formula	space group	case	lab value	method	remark	result
Ca2HfZrO6	C2/m	-	-	DFT (PBEsol)	-	average electronic part of the relative permittivity 4.542; orientationally averaged refractive index in the long-wavelength limit 2.131
Cs4OI2	I4/mmm	-	-	DFT (PBEsol)	doubtful	average electronic part of the relative permittivity 3.132; orientationally averaged refractive index in the long-wavelength limit 1.770
Mg2Cd2ZnTe5	Imm2	-	-	DFT (PBEsol)	doubtful	average electronic part of the relative permittivity 7.383; mean κ_lat (T = 300 K) 4.039 W/m·K; direction-averaged lattice contribution to the thermal conductivity at 300 K with every element isotopically pure 4.111 W/m·K; orientationally averaged refractive index in the long-wavelength limit 2.717
InGa4P3As2	R3m	-	-	DFT (PBEsol)	doubtful	average electronic part of the relative permittivity 12.14; orientationally averaged refractive index in the long-wavelength limit 3.484
Ca2PtO4	Imma	-	-	DFT (PBEsol)	doubtful	average electronic part of the relative permittivity 4.762; mean κ_lat (T = 300 K) 12.86 W/m·K; direction-averaged lattice contribution to the thermal conductivity at 300 K with every element isotopically pure 12.96 W/m·K; orientationally averaged refractive index in the long-wavelength limit 2.182
BeMg3SeS3	Cm	-	-	DFT (PBEsol)	-	average electronic part of the relative permittivity 4.655; orientationally averaged refractive index in the long-wavelength limit 2.158
Na2Li2CaP2	R-3m	-2.4% uniaxial strain along [1-100]	-	DFT (PBEsol)	doubtful	average electronic part of the relative permittivity 7.810; orientationally averaged refractive index in the long-wavelength limit 2.795
rock-salt BaO	Fm-3m	at 2 GPa	BaO (Fm-3m) at ambient pressure: electronic permittivity = 4 (square of refractive index); BaO (rock-salt, Fm-3m) at ambient pressure: refractive index = 1.98 (at 589 nm)	DFT (PBEsol)	-	average electronic part of the relative permittivity 4.302; orientationally averaged refractive index in the long-wavelength limit 2.074; optical birefringence (extraordinary minus ordinary) 0.000
Mg2ZnCdS4	I-4	-	-	EV93	-	average electronic part of the relative permittivity 4.389; orientationally averaged refractive index in the long-wavelength limit 2.095; optical birefringence (extraordinary minus ordinary) 0.010
BeCu2SiS4	I-42m	-	-	r²SCAN+D3(BJ)	-	average electronic part of the relative permittivity 6.620; orientationally averaged refractive index in the long-wavelength limit 2.573
LuSc3S4F4	I4mm	-	-	DFT (PBEsol)	doubtful	average electronic part of the relative permittivity 8.093; orientationally averaged refractive index in the long-wavelength limit 2.845
HfZrRh2As2	R3m	-	-	DFT (PBEsol)	doubtful	average electronic part of the relative permittivity 17.07; orientationally averaged refractive index in the long-wavelength limit 4.131